| Formula | Space group | Case | Theory | Remark | Result | lab value |
|---|---|---|---|---|---|---|
| Rb2Sn2O3 | R-3m | - | r²SCAN+rVV10 | - | calculated direct gap Eg^dir 1.24 eV | - |
| Rb2SiCl6 | Fm-3m | - | HSE | - | calculated direct gap Eg^dir 4.43 eV | - |
| Cu2MoO5 | C2/m | - | r²SCAN+U+rVV10 | - | shear modulus 20 GPa; E-modulus 54 GPa | - |
| Cs3Sb2I9 | P63/mmc | (0001) surface | r²SCAN | - | surface formation energy 0.06 J/m² | - |
| gamma-tellurium(IV) oxide | P212121 | - | r²SCAN | - | B0 28 GPa | TeO2 (paratellurite, P41212): bulk modulus = 44.4 GPa (powder, isothermal, diamond anvil cell XRD) |
| BaSe2S | P-421m | - | HSE | - | calculated direct gap Eg^dir 2.02 eV | - |
| V4O5F7 | P1 | - | r²SCAN+U | - | shear modulus 49 GPa; E-modulus 100 GPa | - |
| dibismuth tetroxide | C2/c | - | HSE | - | calculated E_gap 2.35 eV | optical gap = 2.0 eV (monoclinic, powder, UV-Vis diffuse reflectance) |
| Ni2Ga(11-22) surface | P63/mmc | no spin | r²SCAN | - | workfunction 4.60 eV | - |
| SrPd2In | P63/mmc | - | r²SCAN | - | atomic volume 23.7 Å³ per atom | - |
| lithium nickel dioxide | C2/m | - | r²SCAN | the magnetic order is undecided | magnetic moment per atom 0.25 μ_B/atom | - |
| DyRe2Fe10 | Immm | - | r²SCAN | 4f moments left out | magnetic moment per atom 1.83 μ_B/atom | - |
| rock-salt potassium fluoride | - | - | r²SCAN | - | magnetic moment per atom 0.00 μ_B/atom | - |
| potassium tetrathiomolybdate(VI) | Pnma | - | r²SCAN+rVV10 | - | calculated E_gap 1.55 eV | - |
| Li2GeN2 | P21/c | - | r²SCAN | - | density 3.80 g cm⁻³; decomposition energy (negative if stable) 30 meV atom⁻¹; energy of cohesion 3.86 eV per atom | - |
| Sr2CuF6 | Cmce | double counting: following, bands: r2scan, kelvin: 600 | r²SCAN+DMFT at 600 K | - | relative DMFT spectral weight of the magnetic ions at the poorer gap edge (taken as 0 for no gap or a gap set by a wide band) 79 % | - |
| SrPdIn3 | Pnma | - | r²SCAN | - | density 7.15 g cm⁻³; decomposition energy (negative if stable) 27 meV atom⁻¹; energy of cohesion 3.21 eV per atom; density of states at the Fermi level 0.37 per eV per atom | - |
| OsGa3 | P42/mnm | start: r²SCAN | GW (G₀W₀@r²SCAN) | - | calculated E_gap 1.07 eV | - |
| K2NaAlO3 | P-1 | - | r²SCAN | - | enthalpy of formation -2.20 eV per atom | - |
| Ag2SnTeSe2 | Cc | - | r²SCAN+rVV10 | - | density 5.91 g cm⁻³; decomposition energy (negative if stable) 47 meV atom⁻¹; energy of cohesion 3.14 eV per atom | - |
| CsBaI3 | Pnma | - | r²SCAN | - | magnetic moment per atom 0.00 μ_B/atom | - |
| Fe2Co5 | C2/m | - | r²SCAN+DMFT at 600 K with a fixed double counting, paramagnetic | - | gap in the paramagnetic DMFT spectral function 0.0 eV; max. local √⟨m_z²⟩ (DMFT) 2.59 μ_B; largest screened local moment along one axis from paramagnetic DMFT 2.26 μ_B | - |
| In2AlN3(010) surface | Cmc21 | - | r²SCAN | - | surface formation energy 1.72 J/m² | - |
| BaAs3 | C2/m | - | optB86b-vdW | - | enthalpy of formation -0.69 eV per atom | - |
| InSnF3 | Cm | - | r²SCAN+rVV10 | - | magnetic moment per atom 0.00 μ_B/atom | - |
| B1 calcium monotelluride | - | - | AFQMC on cohesion (with the RPA's size correction) | - | auxiliary-field QMC cohesive energy E_coh 3.991 eV per atom; relative correlation contribution to the cohesive energy 29 % | cohesive energy = 662 kJ/mol, or 3.43 eV per atom (heats of formation) |
| FeCrTeO6 | P42nm | - | r²SCAN | - | atomic volume 10.6 Å³ per atom | - |
| CuAl2AsSe2 | I-4m2 | - | r²SCAN | - | enthalpy of formation -0.70 eV per atom | - |
| MgCdTe2 | P-4m2 | - | r²SCAN | - | enthalpy of formation -0.81 eV per atom | - |
| CuCd2GaTe4 | I-4 | light: lamp, lifetime: 1, gap: HSE06, bands: semilocal | AMSET (on r²SCAN's bands) | - | electron mobility in the cell 1443.1 cm2/V·s; μh in the photovoltaic cell 81.9 cm2/V·s | - |
| Co3SnB(110) surface | Pm-3m | - | r²SCAN | - | surface formation energy 2.00 J/m² | - |
| Sr2V3O9 | Cc | - | r²SCAN+U | - | B0 90 GPa | - |